Calculated properties

| crystal | system | theory | quadrupole coupling eQVzz/h of ⁶⁷Zn [MHz] | net spin on the atom (in its Voronoi cell) [electrons] |
|---|---|---|---|---|
| zinc(II) oxide | vanadium atom occupying a Zn lattice site, charge +1, spin 1, about C3v symmetry, nucleus: Zn with 4 O at 1.95 to 2.02 Å, 3.27 Å from the atom with the most spin, mean of 6 alike | r2SCAN on HSE06 geometries | 10.2 | 0.003 |